1. Ti7In4 (R-3m), +0.5% uniaxial strain along [0001]: PBEsol (remark: doubtful) net magnetization 0.08 μB per atom
2. Rh2Co (C2/m), -0.75% uniaxial strain along [010]: PBEsol (remark: doubtful) net magnetization 0.81 μB per atom
3. Ni₅Au₂Rh₄ (P1̄), lattice fixed to that of Co₂Rh₄Ni₅: HISS (remark: doubtful) net magnetization 0.78 μB per atom
4. FeYI (P3̄m1): r2SCAN+D3(BJ) net magnetization 0.39 μB per atom